Simulation summary

- (010) orthorhombic ScHf2NiCu2Al3 surface (Amm2, #38), slab thickness = 11.1 Å: r2SCAN+rVV10 mean density of states in a window of roughly ±0.2 eV centred on EF 0.637 states/eV per atom
- (100) tetragonal Mg4ScSe5 surface (I4/mmm, #139), slab thickness = 7.7 Å: HSE06 mean density of states in a window of roughly ±0.2 eV centred on EF 0.195 states/eV per atom
- SrPd4In6 (I-42m), (001) surface, 10.0 Å film: HSE06 mean density of states in a window of roughly ±0.2 eV centred on EF 0.531 states/eV per atom
- (010) orthorhombic Fe4Co4PtNi surface (Amm2, #38), slab thickness = 3.6 Å: PBEsol mean density of states in a window of roughly ±0.2 eV centred on EF 1.359 states/eV per atom, spin polarization around the Fermi energy -71.25 %, maximum local spin moment 2.928 μB
- (010) orthorhombic Fe5Ir surface (Cmmm, #65), slab thickness = 8.6 Å: PBEsol mean density of states in a window of roughly ±0.2 eV centred on EF 1.399 states/eV per atom, maximum local spin moment 2.955 μB
- Hf3NbAl2 (P-3m1), (11-20) surface, 9.5 Å film: r²SCAN mean density of states in a window of roughly ±0.2 eV centred on EF 0.777 states/eV per atom
- monoclinic Ag3Zn3Al2 (C2/m, #12): SCAN+rVV10 mean density of states in a window of roughly ±0.2 eV centred on EF 0.226 states/eV per atom
- (110) tetragonal Pd4Cu5 surface (I4/mmm, #139), slab thickness = 11.3 Å: BEEF-vdW mean density of states in a window of roughly ±0.2 eV centred on EF 0.550 states/eV per atom
- (11-20) hexagonal Sc2GeN surface (P6_3/mmc, #194), slab thickness = 8.0 Å: HSE06 mean density of states in a window of roughly ±0.2 eV centred on EF 0.497 states/eV per atom
- (100) tetragonal Mg2ZrRh surface (I4/mmm, #139), slab thickness = 6.4 Å: HSE06 mean density of states in a window of roughly ±0.2 eV centred on EF 0.781 states/eV per atom
- tetragonal MoNi8 (I4/mmm, #139): PBEsol+SOC mean density of states in a window of roughly ±0.2 eV centred on EF 1.242 states/eV per atom
- (110) tetragonal Ni3Fe surface (P4/mmm, #123), slab thickness = 5.2 Å: HSE06 mean density of states in a window of roughly ±0.2 eV centred on EF 0.260 states/eV per atom, spin polarization around the Fermi energy -9.81 %, maximum local spin moment 3.408 μB
- (110) monoclinic Ti3Al7 surface (C2/m, #12), slab thickness = 3.7 Å: r2SCAN+rVV10 mean density of states in a window of roughly ±0.2 eV centred on EF 0.662 states/eV per atom
- (101) tetragonal Zr3Ir surface (I-42m, #121), slab thickness = 12.5 Å: HSE06 mean density of states in a window of roughly ±0.2 eV centred on EF 0.863 states/eV per atom
- Mn2TiS4 (C2/m): r²SCAN mean density of states in a window of roughly ±0.2 eV centred on EF 0.441 states/eV per atom, spin polarization around the Fermi energy 25.97 %, maximum local spin moment 3.490 μB
- (100) tetragonal TaVSi surface (P4/nmm, #129), slab thickness = 8.8 Å: MS0 mean density of states in a window of roughly ±0.2 eV centred on EF 0.647 states/eV per atom
- (100) tetragonal Sc4AsS3 surface (I4/mmm, #139), slab thickness = 5.2 Å: r²SCAN (remark: doubtful) mean density of states in a window of roughly ±0.2 eV centred on EF 0.509 states/eV per atom
- (110) tetragonal Ti3PdNi2 surface (P4/mmm, #123), slab thickness = 7.9 Å: PBEsol mean density of states in a window of roughly ±0.2 eV centred on EF 1.257 states/eV per atom
- tetragonal HoCu2Si2 (I4/mmm, #139): PBEsol mean density of states in a window of roughly ±0.2 eV centred on EF 1.202 states/eV per atom, spin polarization around the Fermi energy -78.88 %, maximum local spin moment 3.667 μB [experimental value: ordered moment 8.2 μB (for Ho)]
- rhombohedral tantalum diselenide (R-3m, #166), 2D form, layer count 4: r2SCAN+D3(BJ) mean density of states in a window of roughly ±0.2 eV centred on EF 0.540 states/eV per atom
- HfTa2Al2, thin (100)-oriented layer, with a thickness of about 11 Å, orientation given in the ordered crystal's own axes: mBEEF mean density of states in a window of roughly ±0.2 eV centred on EF 0.898 states/eV per atom
- (001) tetragonal Ba2ScO4 surface (I4/mmm, #139), slab thickness = 19.8 Å: r2SCAN+rVV10 mean density of states in a window of roughly ±0.2 eV centred on EF 1.170 states/eV per atom
- fluorite protactinium dioxide: HISS mean density of states in a window of roughly ±0.2 eV centred on EF 0.501 states/eV per atom, average electron speed at the Fermi level 3.486 10⁵ m/s
- (100) tetragonal LaRhNiSnAs surface (P4/nmm, #129), slab thickness = 6.4 Å: PBEsol mean density of states in a window of roughly ±0.2 eV centred on EF 0.903 states/eV per atom
- La3CoAl3Sn2 (P-62m), (10-10) surface, 6.4 Å film: vdW-DF-C09 (remark: doubtful) mean density of states in a window of roughly ±0.2 eV centred on EF 0.792 states/eV per atom
- orthorhombic YScSb2 (Pmmn, #59): r²SCAN mean density of states in a window of roughly ±0.2 eV centred on EF 0.115 states/eV per atom
- monoclinic Zr2S3 (C2/m, #12): BEEF-vdW mean density of states in a window of roughly ±0.2 eV centred on EF 0.497 states/eV per atom
- Nb2SC MAX phase (P63/mmc), (11-20) surface, 8.2 Å film: PBEsol mean density of states in a window of roughly ±0.2 eV centred on EF 0.537 states/eV per atom
- RhAu8 (I4/mmm): N12 mean density of states in a window of roughly ±0.2 eV centred on EF 0.494 states/eV per atom
- tetragonal Pd3Au (I4/mmm, #139): LDA mean density of states in a window of roughly ±0.2 eV centred on EF 1.672 states/eV per atom, average electron speed at the Fermi level 2.334 10⁵ m/s
- (11-20) rhombohedral BaSrPdGa surface (R3m, #160), slab thickness = 8.9 Å: N12-SX mean density of states in a window of roughly ±0.2 eV centred on EF 0.654 states/eV per atom
- (110) orthorhombic PtAu4Ag surface (Cmc2_1, #36), slab thickness = 8.4 Å: PBEsol (remark: doubtful) mean density of states in a window of roughly ±0.2 eV centred on EF 0.455 states/eV per atom